Computed values

At the DFT (r2SCAN) level, Pt2AuZn6 (Immm) shows a N_5d(E$_{F}$) of Pt in states/(eV·Pt atom) of 0.16, a N_5d(E$_{F}$) of Au in states/(eV·Au atom) of 0.043 and a N_3d(E$_{F}$) of Zn in states/(eV·Zn atom) of 0.008. At the r²SCAN+rVV10 level, tetragonal CeOAt (P4/nmm) shows a 6p orbital population per At atom (occupied states) of 5.3 and a normalized first moment of the occupied At 6p projected density of states about the VBM of -3.19 eV. At the r²SCAN+rVV10 level, monoclinic CsCrP$_{2}$Se$_{6}$S (C2) shows a VB1–VB2 splitting in the spin channel of the VBM of 0.07 eV. According to r²SCAN+rVV10, rhombohedral Rb$_{4}$NaTl$_{3}$Br$_{8}$ (R$\bar{3}$m) has a 4p orbital population per Rb atom (occupied states) of 6.0, a normalized first moment of the occupied Rb 4p projected density of states about the VBM of -9.54 eV, a 6s orbital population per Tl atom (occupied states) of 2.0, a normalized first moment of the occupied Tl 6s projected density of states about the VBM of -3.22 eV, a 6p orbital population per Tl atom (occupied states) of 0.8 and a 4p orbital population per Br atom (occupied states) of 5.6. According to r²SCAN+SOC, trigonal TlMnRuO$_{6}$ (P312) has a magnetic anisotropy constant K of 1.54 MJ/m³ and a magnetocrystalline anisotropy (MCA) of 0.50 meV per magnetic atom. At the r²SCAN+rVV10 shifted to the HSE06 gap level, SrAg2SiSe4 (I222) shows a calculated absorption onset relative to the band gap of 1.38 eV, a threshold energy for direct absorption of 10 per micrometer of 3.07 eV, a direct absorption coefficient at 589 nm of 0.46 per μm and a η$_{max}$ of an ideal 0.5 μm thick solar cell (direct transitions only) of 7.5 %. According to DFT (r2SCAN), monoclinic Sr$_{3}$CaPd (Cm) has an avg. Bader vol. (Sr) of 37.9 Å^3, an avg. Bader vol. (Ca) of 36.1 Å^3 and an avg. Bader vol. (Pd) of 54.2 Å^3. At the DFT (r2SCAN) level, In6SnTe10 (C2) shows a band gap E$_{g}$ neglecting spin-orbit coupling (r2SCAN) of 1.13 eV. According to DFT (r2SCAN), tetragonal HfTi$_{2}$Ga (P4/mmm) has a N_5d(E$_{F}$) of Hf in states/(eV·Hf atom) of 0.71, a N_3d(E$_{F}$) of Ti in states/(eV·Ti atom) of 0.89, a N_4s(E$_{F}$) of Ga in states/(eV·Ga atom) of 0.012 and a N_4p(E$_{F}$) of Ga in states/(eV·Ga atom) of 0.19. According to r²SCAN+rVV10, monoclinic C$_{4}$H$_{12}$N$_{18}$O$_{4}$Zn (P2$_{1}$/c) has a ΔE$_{f}$ of -0.24 eV per atom. According to r²SCAN+U, monoclinic Ba$_{2}$Nd$_{2}$Co$_{4}$O$_{11}$ (P2/m) has a 5p orbital population per Ba atom (occupied states) of 5.9, an occupied Ba 5p band center relative to the Fermi level of -11.54 eV, a 5d orbital population per Nd atom (occupied states) of 1.2, an occupied Nd 5d band center relative to the Fermi level of -3.64 eV, a 3d orbital population per Co atom (occupied states) of 7.0 and an occupied Co 3d band center relative to the Fermi level of -4.41 eV. According to DFT (r2SCAN), hexagonal Sc$_{2}$MoFe$_{3}$ (P6$_{3}$/mmc) has a ΔE$_{f}$ of -0.04 eV per atom.